| Formula | Symmetry | Case | Theory | Remark | Net moment [μB/atom] |
|---|---|---|---|---|---|
| monoclinic Fe4 Ni3 Pt1 | C2, No. 5 | - | r²SCAN | - | 1.8 |
| CoAu3In2 | Cm | - | PBEsol | - | 0.2 |
| cubic Co2 Ge1 V1 | Fm-3m, No. 225 | - | HSE06 | - | 0.8 |
| rhombohedral As1 Co3 O8 | R-3m, No. 166 | P = 10 GPa | PBEsol | doubtful: a reported test of magnetic order or of stability may not show what is said of it | 0.2 |
| Ba2IrZnO6 | Fm-3m | - | LDA | - | 0.2 |
| hexagonal Pb1 Pt1 U1 | P-62m, No. 189 | - | r²SCAN | - | 1.0 |
| monoclinic C14H24N2NiO15P4 | C2/c, No. 15 | P = 4 GPa | LDA | - | 0.0 |
| tetragonal Cu4 Hg5 Mn1 | P4/mmm, No. 123 | under biaxial strain of -2.4% in the (001) plane | PBEsol | - | 0.4 |